Task: estimate the PBEsol result for In2PtIrMg4 [P-6m2, #187].
Answer: formation enthalpy -0.42 eV atom⁻¹

Task: estimate the HSE03 result for GaW3C2 [P63/mmc, #194].
Answer: density of states within about 0.4 eV of the Fermi energy 0.517 states/eV per atom

Task: estimate the EAM (force field) result for Fe2Co2Cu5Au3 [Cm] (-1.5% biaxial strain in the (001) plane, other dimensions held).
Answer: strain energy 4.593 meV per atom and mean in-plane stress σ∥ (positive = tensile) -3.840 GPa

Q: What does r2SCAN give for NaO2I [C2/c]?
A: The average volume per atom is 16.5 Å³ per atom.